Computed values

Within r²SCAN, the (11-1) surface of Ti4Ir3 (P-1) is found to have a specific surface energy of 2.1 J m-2.

CdAlAsSe(01-18) (#160) was studied in r²SCAN+rVV10, where its specific surface energy equals 0.7 J m-2.

The (11-3) surface plane of Sr4V4O11 (strontium vanadium oxide) (#12) was studied in r²SCAN, where its specific surface energy equals 1.1 J m-2.

CrNb(P2O7)2(011) (#1) was studied in r²SCAN+U, where its specific surface energy equals 0.9 J m-2.

Within r²SCAN, the (010) surface plane of Li3RuO4 (lithium ruthenium oxide) (#13) is found to have a specific surface energy of 0.8 J m-2.

Within r²SCAN, the (211) surface of Mo3Pd2N (P4132) is found to have a specific surface energy of 2.6 J m-2.

CdSb4Te7(10-14) (#164) was studied in r²SCAN+D4, where its specific surface energy equals 0.4 J m-2.

The (110) surface of HfTeO5 (C2/c) was studied in r²SCAN (remark: may be polar), where its specific surface energy equals 1.4 J m-2.

Within r²SCAN, the (10-11) surface of CsMnH3 (R-3m) is found to have a specific surface energy of 0.3 J m-2.

intermetallic KSr6(41-50) (#148) was studied in r²SCAN, where its specific surface energy equals 0.3 J m-2.

NbO2F(010) (#9) was studied in r²SCAN, where its specific surface energy equals 0.4 J m-2.

Within r²SCAN, intermetallic ScHf3Zr2(11-21) (#189) is found to have a specific surface energy of 1.8 J m-2.